We ran r2SCAN+rVV10 on Pt2SSeTe2 (space group Pm) (-1% isotropic strain within the (001) plane) and found that its electronic DOS in a window of about ±0.2 eV centered on the Fermi energy is 0.273 states/eV per atom, its strain energy E$_{s}$ is 1.486 meV atom⁻¹ and its average in-plane stress (tensile positive) is -1.087 GPa. As measured, PbFe0.5Nb0.5O3 (alloy, rhombohedral perovskite, R3) has an ordered moment of 0.8 μB (polycrystal, for Fe, 77 K, neutron diffraction). We ran WC on Pb$_{2}$FeNbO$_{6}$ (space group P4/mmm) and found that its electronic DOS in a window of about ±0.2 eV centered on the Fermi energy is 0.240 states/eV per atom, its spin polarisation of the electronic states near the Fermi level is -47.08 % and its largest single-site spin moment (m$_{max}$) is 3.585 μB. We ran DFT (PBE) on MnFe$_{2}$Pt (space group Pmm2) (uniaxial [010] strain of -3%) and found that its electronic DOS in a window of about ±0.2 eV centered on the Fermi energy is 0.887 states/eV per atom, its spin polarisation of the electronic states near the Fermi level is -18.85 %, its largest single-site spin moment (m$_{max}$) is 3.325 μB, its strain energy E$_{s}$ is 1.867 meV atom⁻¹ and its applied uniaxial stress (σ > 0 for tension) is -1.648 GPa. When TiN (Fm-3m) is measured, the shear modulus is 210 GPa (polycrystal, 298 K), the Young's modulus is 345 GPa, the C11 is 631 GPa (cubic) and the C12 is 171 GPa (cubic). When titanium nitride is calculated with revPBE, the electronic DOS in a window of about ±0.2 eV centered on the Fermi energy is 0.434 states/eV per atom, the Fermi velocity averaged over the Fermi surface is 6.925 10⁵ m/s, the G$_{VRH}$ is 180.7 GPa, the polycrystalline Young's modulus (Hill) is 441.6 GPa, the stiffness matrix element C11 is 548.6 GPa and the stiffness matrix element C12 is 122.6 GPa. When VMoSi (space group P-62m) (at 3 GPa) is calculated with DFT (PBEsol), the electronic DOS in a window of about ±0.2 eV centered on the Fermi energy is 0.505 states/eV per atom. We ran DFT-LDA on GaAgTe$_{2}$ (space group P-42$_{1}$m) and found that its electronic DOS in a window of about ±0.2 eV centered on the Fermi energy is 0.453 states/eV per atom. When Ge$_{3}$Si$_{2}$C (space group Imm2) (at p = 10 GPa) is calculated with DFT (PBEsol), the electronic DOS in a window of about ±0.2 eV centered on the Fermi energy is 0.106 states/eV per atom. When cubic SrVO3 (space group Pm-3m) (-1% biaxial strain in the (110) plane) is calculated with DFT (PBE), the electronic DOS in a window of about ±0.2 eV centered on the Fermi energy is 0.337 states/eV per atom, the strain energy E$_{s}$ is 2.857 meV atom⁻¹ and the average in-plane stress (tensile positive) is -3.755 GPa. We ran LAK on bismuth dioxide (space group P4$_{2}$/mnm) (at p = 2 GPa) and found that its electronic DOS in a window of about ±0.2 eV centered on the Fermi energy is 0.358 states/eV per atom. We ran DFT (PBE) on Al2Cu (space group C2/m) and found that its electronic DOS in a window of about ±0.2 eV centered on the Fermi energy is 0.287 states/eV per atom. When Pt$_{2}$Ni$_{2}$GeSi$_{3}$ (space group Pm) is calculated with r2SCAN+rVV10, the electronic DOS in a window of about ±0.2 eV centered on the Fermi energy is 0.222 states/eV per atom. We ran WC on SiPdGe (space group P4/nmm) and found that its electronic DOS in a window of about ±0.2 eV centered on the Fermi energy is 0.467 states/eV per atom. When TaVRu$_{2}$ (space group P4/mmm) is calculated with r2SCAN meta-GGA, the electronic DOS in a window of about ±0.2 eV centered on the Fermi energy is 0.863 states/eV per atom and the Fermi velocity averaged over the Fermi surface is 3.692 10⁵ m/s. In the lab, Ge (Fd-3m) shows a shear modulus of 54.8 GPa, a Young's modulus of 137.1 GPa (diamond, single crystal, in the (111) plane), a C11 of 129 GPa (diamond), a C12 of 48.2 GPa (single crystal) and a C44 of 68.3 GPa (diamond, 298 K, ultrasound). When diamond-cubic Ge (space group Fd-3m) is calculated with DFT (PBEsol), the electronic DOS in a window of about ±0.2 eV centered on the Fermi energy is 0.018 states/eV per atom, the G$_{VRH}$ is 47.99 GPa, the polycrystalline Young's modulus (Hill) is 116.5 GPa, the stiffness matrix element C11 is 115.1 GPa, the stiffness matrix element C12 is 44.12 GPa and the stiffness matrix element C44 is 58.74 GPa. We ran DFT (PBE) on a nanosheet of CoNiO$_{4}$ (uniaxial strain of -1% parallel to the shortest primitive vector) and found that its electronic DOS in a window of about ±0.2 eV centered on the Fermi energy is 0.418 states/eV per atom, its spin polarisation of the electronic states near the Fermi level is -95.03 % and its largest single-site spin moment (m$_{max}$) is 0.753 μB. We ran WC on PtPdNi$_{2}$ (space group I4/mmm) and found that its electronic DOS in a window of about ±0.2 eV centered on the Fermi energy is 1.533 states/eV per atom, its Fermi velocity averaged over the Fermi surface is 2.596 10⁵ m/s, its spin polarisation of the electronic states near the Fermi level is -64.00 % and its largest single-site spin moment (m$_{max}$) is 0.780 μB. We ran rev-vdW-DF2 on HgB$_{2}$CGe (space group Pmn2$_{1}$) and found that its electronic DOS in a window of about ±0.2 eV centered on the Fermi energy is 0.232 states/eV per atom. We ran DFT (PBE) on CoAg (space group R-3m) and found that its electronic DOS in a window of about ±0.2 eV centered on the Fermi energy is 0.999 states/eV per atom, its Fermi velocity averaged over the Fermi surface is 3.476 10⁵ m/s, its spin polarisation of the electronic states near the Fermi level is -71.79 % and its largest single-site spin moment (m$_{max}$) is 1.858 μB. When WMo$_{3}$ (space group Cmmm) is calculated with DFT-LDA, the electronic DOS in a window of about ±0.2 eV centered on the Fermi energy is 0.608 states/eV per atom and the Fermi velocity averaged over the Fermi surface is 7.279 10⁵ m/s. When SnZnSe2 (space group P4/mmm) (on the lattice of SnZnTe2) is calculated with rSCAN, the electronic DOS in a window of about ±0.2 eV centered on the Fermi energy is 0.464 states/eV per atom and the Fermi velocity averaged over the Fermi surface is 5.570 10⁵ m/s. We ran r2SCAN meta-GGA on TiCrAlC (space group P-3m1) ((0001) in-plane biaxial strain of +1%) and found that its electronic DOS in a window of about ±0.2 eV centered on the Fermi energy is 0.424 states/eV per atom. When Ge3C (space group C2/m) (+1% biaxial strain in the (010) plane) is calculated with DFT-LDA, the electronic DOS in a window of about ±0.2 eV centered on the Fermi energy is 0.059 states/eV per atom. When niobium diselenide (space group P6$_{3}$/mmc) (at p = 1 GPa) is calculated with r2SCAN+rVV10, the electronic DOS in a window of about ±0.2 eV centered on the Fermi energy is 0.874 states/eV per atom. We ran DFT (PBEsol) on Fe$_{2}$Co$_{3}$Ni$_{3}$ (space group Pmmm) ((001) in-plane biaxial strain of +3%) and found that its electronic DOS in a window of about ±0.2 eV centered on the Fermi energy is 0.854 states/eV per atom, its spin polarisation of the electronic states near the Fermi level is -57.53 %, its largest single-site spin moment (m$_{max}$) is 2.651 μB and its average in-plane stress (tensile positive) is 5.705 GPa.